LiCoP in P4/nmm; DFT-r2SCAN; density ρ: 4.10 g/cm3; decomposition energy (negative if stable): 18 meV/atom; cohesive energy per atom: 3.88 eV per atom; electronic DOS g(E_F): 0.39 per eV per atom
V3S4 in C2/m; DFT-r2SCAN; density ρ: 4.01 g/cm3; decomposition energy (negative if stable): -33 meV/atom; cohesive energy per atom: 4.99 eV per atom